Simulation summary

1. sapphire (aluminum oxide), C substitutional on Al, charge +2, spin 1/2, about C1 symmetry, nucleus: Al with 6 O at 1.85 to 1.97 Å, 3.36 Å from the atom with the most spin: DFT-HSE06 (remark: the isotropic part lacks core polarization) ²⁷Al principal hyperfine constant Aii (smallest in magnitude) -4.44 MHz, aluminum-27 A-tensor principal value ranked second by magnitude -5.59 MHz, largest-magnitude principal value of the ²⁷Al hyperfine tensor -6.10 MHz
2. aluminum nitride, O substitutional on N, charge 0, spin 1/2, about Cs symmetry, nucleus: Al with 4 N at 1.87 to 1.90 Å, 3.12 Å from the atom with the most spin, mean of 2 alike: DFT-HSE06 (remark: this charge is never the stable one; the isotropic part lacks core polarization) ²⁷Al principal hyperfine constant Aii (smallest in magnitude) 30.5 MHz, aluminum-27 A-tensor principal value ranked second by magnitude 30.7 MHz, largest-magnitude principal value of the ²⁷Al hyperfine tensor 35.4 MHz